Simulation summary

| compound | space group | method | V/N [Å³ per atom] |
|---|---|---|---|
| Sb₂F₁₃ | #2 | r2SCAN+rVV10 | 13.8 |
| WMg₂AgO₆ | #1 | DFT (r2SCAN) | 11.4 |
| Li2TiVO4 | P2/m | r2SCAN+U | 9.1 |
| ordered CoSb₀.₂₅As₀.₇₅ | #6 | DFT (r2SCAN) | 14.3 |
| Cs3U2Ge2O11 | P21/c | r2SCAN+U | 19.2 |
| AgGeIrO₆ | #15 | DFT (r2SCAN) | 11.5 |
| HgRhTeO6 | C2/c | DFT (r2SCAN) | 12.8 |
| TaRh3Ga2 | P4/mmm | DFT (r2SCAN) | 14.2 |
| Ga₄Ir₂CoCa | #166 | DFT (r2SCAN) | 16.5 |
| SrPd3Bi3 | P63/m | r2SCAN+rVV10 | 25.0 |
| Cu₂Rb₃Br₇ | #68 | r2SCAN+U+rVV10 | 30.5 |
| Ga₄Au₃La₂Ge | #115 | DFT (r2SCAN) | 20.8 |
| Pt₂NiLi | #65 | DFT (r2SCAN) | 13.0 |
| Bi₂Pd₂Sr | #11 | r2SCAN+rVV10 | 25.1 |
| Li3MnV2Se6 | C2/m | DFT (r2SCAN) | 18.7 |
| CrPSe₃ | #62 | r2SCAN+rVV10 | 22.4 |